Within vdW-DF3-opt1, a Ge-for-As substitution in La2Ir4AsP3 [#115] (1 in 4) (remark: doubtful: it includes the strain energy of another functional's geometry) is found to have a substitutional energy of -0.11 eV.